Computed values

| Compound | System | Method | Remark | QCC C_Q for Zn-67 [MHz] |
|---|---|---|---|---|
| amorphous form of InGaZnO4 | Zn atom (bonded to 4 O; 3.59 Å from the defect) at interstitial H (charge -1; as a hydroxyl; nearest metals Zn at 2.2 Å, Zn at 2.3 Å, Ga at 2.4 Å, In at 2.7 Å and In at 3.0 Å) | HSE06 on r2SCAN geometries | such values missed their lab check; a learned potential made the glass; it may ionize in a larger cell; metals trap two of the electrons, and in HSE06 such forms are almost never as stable as charge +1; includes a lasting rearrangement of the glass | -27.3 |